Calculated properties

compound; theory; remark; result
interface between Pt7Cu and GaP (100); r2SCAN with HSE06 band edges; this method failed its lab check; "barrier height Φ_Bn 1.21 eV; barrier height Φ_Bp 1.03 eV"
interface between YGa and Ge (110); r2SCAN with HSE06 band edges; this method failed its lab check; "barrier height Φ_Bn 0.55 eV; barrier height Φ_Bp 0.11 eV"
ScNiSb (110)/ZnSnAs2 (110) heterointerface; r2SCAN+rVV10 with HSE06 band edges; -; "valence band offset E_v(film) − E_v(substrate) 0.84 eV; conduction band offset E_c(film) − E_c(substrate) 0.55 eV"
BaSb2O6 (10-11)/AlGaN2 (010) [wurtzite (10-10)] heterointerface; r2SCAN+rVV10 with HSE06 band edges; -; "valence band offset E_v(film) − E_v(substrate) -1.55 eV; conduction band offset E_c(film) − E_c(substrate) -1.07 eV"
film of NdSe (100) on AgAlSe2 (101); r2SCAN+rVV10; this method failed a lab check: work of separation; W_sep 1.02 J m⁻²
Zr2N2S (0001)/Ge (111) heterointerface; r2SCAN+rVV10 with HSE06 band edges; -; "valence band offset E_v(film) − E_v(substrate) -1.09 eV; conduction band offset E_c(film) − E_c(substrate) -0.33 eV"
amorphous SiO2/largely crystalline HfO2 stack with an Sm–Ti oxide layer, 75% Sm and 25% Ti; r2SCAN; a learned potential made the glass; "ΔVt -0.375 V; increase in total thickness (Δd) 2.733 angstrom; per-cation energy referenced to the corresponding crystalline oxide -0.151 eV"
interface between Dy and SiGe (110); r2SCAN; -; interface energy -1.94 J m⁻²